monoclinic C5 Nb1 Zr5(100) surface [C2/m], 14.7 Å slab by HSE06 => theoretical band gap 0.00 eV
orthorhombic Mo6 Ta1 W5(001) surface [Immm], 6.7 Å slab by HSE06 => theoretical band gap 0.00 eV
Ta6Al7 [R-3m], (10-11) surface, 13.1 Å film by PBEsol => theoretical band gap 0.00 eV
monoclinic Br1 Ca1 Cl1 H4 O2 [Cm] by r2SCAN0 => theoretical band gap 7.28 eV
orthorhombic Ca1 P2 Sr1 Zn1(100) surface [Cmc21], 8.2 Å slab by HSE06 => theoretical band gap 1.38 eV
tetragonal Ca2 Y1 Zn3(110) surface [P4/mmm], 5.0 Å slab by HSE06 => theoretical band gap 0.00 eV
orthorhombic Si2 Ta1 W1 Zr2 [Pmn21] by r²SCAN => theoretical band gap 0.00 eV
hexagonal Ag1 In3 La3 Rh2 [P-62m] by HSE06 => theoretical band gap 0.00 eV
tetragonal Ba1 Ge2 Pd1 Si1(100) surface [I4mm], 6.8 Å slab by HSE06 => theoretical band gap 0.00 eV
monoclinic In3 Sc1 Se6 Y2(010) surface [C2/m], 6.0 Å slab by MS1 => theoretical band gap 0.58 eV
monoclinic Nb3 Ta2 Te4 [Cm] by PBEsol => theoretical band gap 0.00 eV
tetragonal B2 W3(101) surface [P4/mbm], 9.7 Å slab by HSE06 => theoretical band gap 0.00 eV